According to DFT (r2SCAN), Ag3BiTe4 (C2/m) has an a of 11.78 Å, a length of lattice vector b of 8.536 Å and a c of 4.444 Å. According to r2SCAN+rVV10+SOC, silicon-site molybdenum (Mo_Si) in SiTa2 (I4/mcm) (1 in 8) has a near-Fermi-level density of states (DOS, window half-width ≈ 0.4 eV) of 0.620 states/eV per atom. At the DFT-PBEsol level, the (110) surface of Rh7Al3 (C2/m) (7.8 Å film) shows a work function φ of 4.8 eV. According to MS1, the (0 0 1) surface of Mg2O3Zn (P4/nmm) (12.7 Å film) (remark: doubtful: it includes the strain energy of another functional's geometry) has a surface energy γ of 0.6 J/m2. According to SOGGA, a sheet of Hf2TiTe6 has a work function φ of 4.9 eV. At the WC level, the (010) surface of Cs2TlAs (P21/m) (5.0 Å film) shows a CBM depth below vacuum of 1.0 eV. According to hybrid DFT (HSE06), a neutral tellurium-on-selenium antisite defect (Te_Se) (site 2 of 3) in ordered Pb2SnSe1.5Te1.5 (P1) (24-atom cell) has a computed width of the largest electronic gap close to EF of 0.418 eV and a computed HOMO-LUMO energy gap ΔEHL of 0.418 eV. At the AM05 level, arsenic-site lead (Pb_As) in Ag2AsInTe4 (I-4) (1 in 4) (remark: doubtful) shows a computed width of the largest electronic gap close to EF of 0.317 eV. According to DFT (r2SCAN), the neutral arsenic vacancy (V_As) (site 2 of 2) in ordered LaAs0.8Sb0.2 (Immm) (50-atom cell) has a mean radial displacement of the defect's first coordination shell (positive outward) of 0.118 Å and a maximum host-atom displacement Δr_max of 0.139 Å. At the hybrid DFT (HSE06) level, oxygen-site phosphorus (P_O) (site 1 of 4) in K3O14V5 (P31m) (1 in 28) (remark: doubtful) shows a computed width of the largest electronic gap close to EF of 1.058 eV. At the DFT (r2SCAN) level, the neutral tellurium vacancy (V_Te) in ordered Mg0.2Cd0.8S0.6Te0.4 (I-4m2) (30-atom cell) shows a computed width of the largest electronic gap close to EF of 1.349 eV and a computed HOMO-LUMO energy gap ΔEHL of 1.349 eV. At the rev-vdW-DF2 level, the neutral platinum vacancy (V_Pt) (site 4 of 4) in ordered PtS1.5Se0.25Te0.25 (P3m1) (36-atom cell) shows a near-Fermi-level density of states (DOS, window half-width ≈ 0.4 eV) of 0.332 states/eV per atom. At the DFT (r2SCAN) level, the (101) surface of YB2C2 (I4/mcm) (6.4 Å film) shows a mean nearest-neighbour distance of 1.694 Å, a distance between the top and bottom atomic planes of the slab of 4.954 Å and a separation of the closest pair of atoms of 1.413 Å. At the HSE03 level, the (10-10) surface of Cu2LaMg (P63/mmc) (11.9 Å film) (remark: doubtful: it includes the strain energy of another functional's geometry) shows a surface energy γ of 1.2 J/m2. When In2O3 (Ia-3) is measured, the formation enthalpy is -930.9 kJ/mol (298 K). According to TM, In2O3 (C2/m) (remark: doubtful: it includes the strain energy of another functional's geometry) has a formation energy from the elements of -1.7 eV atom⁻¹. At the DFT-PBEsol level, the (110) surface of WRu2Al (P4/mmm) (8.4 Å film) shows a near-Fermi-level density of states (DOS, window half-width ≈ 0.2 eV) of 0.790 states/eV per atom.